Computed values

formula	space group	system	method	result
PdNiP	P4/nmm	-	MACE-MPA-0 (machine-learned potential)	V/N 12.9 Å^3/atom
Y<sub>2</sub>Sc<sub>2</sub>CdIn<sub>11</sub>	Cm	close pair	HSE06	density of electronic states g(E) within roughly 0.4 eV on either side of the Fermi level 0.365 states/eV per atom
VGa<sub>4</sub>	Im-3m	-	PBEsol	density of electronic states g(E) within roughly 0.4 eV on either side of the Fermi level 0.826 states/eV per atom; spin polarization near E<sub>F</sub> -11.08 %; maximum site-projected spin moment 0.327 μB
Sc4Hf3TaN8	R-3m	-	r2SCAN	density of electronic states g(E) within roughly 0.4 eV on either side of the Fermi level 0.251 states/eV per atom
Hf6ZrCN6	R3m	neutral N vacancy (site 3 of 6), 56-atom cell	rev-vdW-DF2	density of electronic states g(E) within roughly 0.4 eV on either side of the Fermi level 0.293 states/eV per atom
WRu<sub>2</sub>Ga	P4/mmm	-	HSE06	computed band-gap energy 0.00 eV
Zr5TiNbBi	Amm2	-	PBEsol	V/N 21.1 Å^3/atom
MgH2OCl2	Pnma	-	PBEsol+D3(BJ)	computed band-gap energy 5.49 eV